Formula, Space group, System, Theory, Remark, Result
amorphous Al2O3 surface bearing 7.2 OH groups per nm², -, "reaction OH* + BuCCH → C6H9* + H2O (BuCCH = 1-hexyne), A = 1.11 nm² per cell", r2SCAN+rVV10, this method missed its lab check on barriers; one patch of a glass that a learned potential made; the slab has a lower form, apparent barrier (transition state vs. separated reactants) 0.30 eV
coincidence interface of RuAl(110) with Ti(0001), -, "surface cell ratio 10:18, misorientation 5.3°, Ti strain ε1 = -2.2%, ε2 = -4.2%", RPBE, "the same calculation in r2SCAN missed its lab check; an idealized interface; the partner is strained, as a thick film wouldn't be; its electronic or magnetic state is unsure", adhesion work 4.19 J/m²
La on Si's site in a stack of amorphous SiO2 between Mo(110) electrodes with 1.8 more O per nm², -, "7.2 Å from the electrode's outer plane at interface 1, in the amorphous SiO2, at a site bonded to 4 O, 8.9×10¹³ per cm²", DFT-HSE06, one site in one model; includes a wider rearrangement of the stack; a hybrid's energy for a metal is a doubtful reference; not checked against measurements, formation energy at the electrode's Fermi level (against double hcp La and Si) -1.22 eV
the gas-phase dissociative electron attachment e⁻ + MoCpCl2 → MoCpCl⁻ + Cl, -, -, ωB97M-V//ωB97X-D3(BJ), not checked against measurements, 0 K thermochemical threshold energy 2.98 eV
amorphous SiO2 surface bearing 4.1 OH groups per nm², -, "reaction O-H* + Ru(cymene)(chd) → O-Ru(cymene)(chd·H)* (Ru(cymene)(chd) = (1,3-cyclohexadiene)(p-cymene)ruthenium) at a full inhibitor layer of acetic acid (bound by AcOH + OH* → C2H3O2* + H2O; 3.4 per nm²), A = 1.45 nm² per cell", rev-vdW-DF2//r2SCAN+rVV10, not checked against measurements; a spectator ligand has slipped on or left its metal; one patch of a glass that a learned potential made; the slab has a lower form, "reaction energy before product desorption, relative to the separated reactants 1.23 eV"
gaseous SeH(NH2), -, name: amidohydridoselenium, ωB97M-V//ωB97X-D3(BJ), -, energy of the relaxed cation relative to the cation at the neutral geometry -0.90 eV
β-silicon nitride, P63/m, "(C_{Si} + V_{N}) complex, charge 0, spin 1/2, on the N site with 3 Si at a mean 1.73 Å, about Cs symmetry, nucleus: N with 1 C at 1.46 Å and 2 Si at 1.76 to 1.78 Å, 1.46 Å from the atom with the most spin, mean of 2 alike", r2SCAN on HSE06 geometries, in a test radical the isotropic part was over 25% off the all-electron value, ¹⁴N Fermi contact hyperfine constant 2.42 MHz; b(¹⁴N) in A∥ = a + 2b 2.85 MHz
M-phase (P21/c) HfO2 (-111) film with 8 layers of metal ions and vacuum on both sides, -, "clean slab with optimized in-plane lattice vectors, areas as cleaved", r2SCAN+rVV10, this method missed its lab check, "Δd_1,2/d_bulk (cation layers counted from the surface, average of both surfaces) 0.8 %; Δd_2,3/d_bulk (cation layers counted from the surface, average of both surfaces) 0.5 %; Δd_3,4/d_bulk (cation layers counted from the surface, average of both surfaces) 0.4 %; Δd_4,5/d_bulk (cation layers counted from the surface, average of both surfaces) 0.4 %"
bare ruthenium(0001), -, "CF3COOH adsorbed, A = 1.01 nm² per cell", r2SCAN+rVV10, -, energy change on adsorption of the intact molecule (negative if bound) -1.41 eV
the gas-phase oxidative addition Ru(chd)(CO)2 + H2O → RuH(chd)(OH)(CO)2, -, "chd: 1,3-cyclohexadiene", ωB97X-D3(BJ), -, "Hirshfeld charge of Ru in the first reactant 0.30 e; O–H bond length (reacting bond, second reactant) 0.96 Å; Mayer bond order of the reacting O-H bond in the second reactant 1.00; Hirshfeld (stockholder) charge of oxygen in the second reactant -0.33 e"
gas-phase reaction MoCp2Cl2 → MoCpCl2 + Cp, -, -, optB88-vdW//PBE0-D3(BJ), not checked against measurements, ΔH_r(T = 298 K) 270.5 kJ/mol
"amorphous mixed oxide of indium, gallium and zinc in the atomic proportions 1:4:1", -, "Ga atom (bonded to 5 O at 1.84 to 2.27 Å), no defects, quench #1", HSE06 on r2SCAN geometries, such values missed their lab check; a learned potential made the glass, C_Q (e²qQ/h) of ⁷¹Ga -15.7 MHz